First-principles data

gaseous Ti(OiPr)⁺ (triplet, cation of: isopropoxotitanium) was studied in ωB97X-D3(BJ), where its R_Ti–O equals 1.712 angstrom.
gaseous TiOBr⁺ (singlet, cation of: bromooxotitanium) was studied in ωB97X-D3(BJ), where its R_Ti–O equals 1.544 angstrom, its R_Ti–Br equals 2.271 angstrom and its ∠Br–Ti–O equals 110 °.
Within B3LYP-D4/C-PCM, the second transition state in the aqueous cleavage of the Ti-O bond of Ti(OH)3-OTi(OH)3 (a cluster model of TiO2) by HO2⁻ (keeping its O-O bond) (3 further explicit waters, etchant at 1 mol/L, a path on which the metal first binds the new group; at this point: H transfer) is found to have a Ti–O distance to the leaving group of 1.837 angstrom and a magnitude of the imaginary wavenumber of 805 1/cm.
gaseous TiOI (name: iodooxotitanium) was studied in ωB97X-D3(BJ), where its R_Ti–O equals 1.603 angstrom, its R_Ti–I equals 2.642 angstrom and its ∠I–Ti–O equals 139 °.
the transition state in the aqueous cleavage of the Ti-O bond of Ti(OH)3-OSi(OH)3 (a cluster model of a silicate of Ti) by acid hydrolysis with H3O⁺ (3 further explicit waters, etchant at 1 mol/L, hydrolysis; at this point: Ti-O breaks) was studied in B3LYP-D4/C-PCM, where its Ti–O distance to the leaving group equals 3.144 angstrom and its magnitude of the imaginary wavenumber equals 58 1/cm.
Within B3LYP-D4/C-PCM, the first intermediate in the aqueous cleavage of the Ti-O bond of Ti(OH)2F-OTi(OH)3 (a cluster model of TiO2) by F⁻ (3 further explicit waters, etchant at 1 mol/L, a path on which the metal first binds the new group; at this point: with the bond whole and a new group other than water on the metal) is found to have a Ti–O distance to the leaving group of 1.907 angstrom.
the second intermediate state on the reaction path for Ti–O bond rupture by HF in water-solvated Ti(OH)3-OTi(OH)3 (cluster model for TiO2) (3 further explicit waters, etchant at 1 mol/L, a path on which the metal first binds the new group; at this point: with the bond whole and a new group other than water on the metal) was studied in B3LYP-D4/C-PCM, where its Ti–O distance to the leaving group equals 1.996 angstrom, its new Ti–F bond length equals 1.857 angstrom and its angle subtended at the central atom by the added group and the leaving group equals 144 °.
the second transition state in the aqueous cleavage of the Ti-O bond of Ti(OH)3-OTi(OH)3 (a cluster model of TiO2) by HCl (3 further explicit waters, etchant at 1 mol/L, its parts already together, a path on which the metal first binds the new group; at this point: H transfer) was studied in B3LYP-D4/C-PCM, where its Ti–O distance to the leaving group equals 2.022 angstrom and its magnitude of the imaginary wavenumber equals 799 1/cm.